[rev-vdW-DF2//r2SCAN+rVV10] SiOCH model surface of methylated a-SiO2 (2.8 Si-CH3/nm², 1.4 OH/nm²), reaction O-H* + AsH3 → O-AsH2* + H2, 1.45 nm² cell (remark: r2SCAN+rVV10 missed its lab check on barriers; one patch of a glass that a learned potential made; the slab may have a lower form): ΔE‡ (from the adsorbed state) = 2.53 eV, saddle-point energy relative to the isolated reactants = 2.17 eV
[RPBE//r2SCAN+rVV10] H-covered Si(001)-2×1, strained by −1.5% in its plane, reaction H* + H* → H2(g) (recombinative desorption) at the two atoms of one dimer (Si-H and Si-H), 2.29 nm² cell (remark: r2SCAN+rVV10 missed its lab check on barriers): activation energy = 2.54 eV, Ea,rev (from adsorbed products) = 0.70 eV